## Ti4CoAg3 (space group P4/mmm)
r²SCAN results
bulk modulus: 121 GPa

## NaCl-type neptunium mononitride
r²SCAN results
total magnetic moment per atom: 1.82 μ_B/atom
experimental value: saturation moment per atom = 0.7 μB (NaCl type, extrapolated to 0 K)

## CHI3 (space group P63), at 8 GPa
r²SCAN+D3(BJ) results
calculated energy gap: 1.48 eV

## PS2 (space group C2/m, #12)
HSE06+D3 results
atomic volume: 19.2 Å3/atom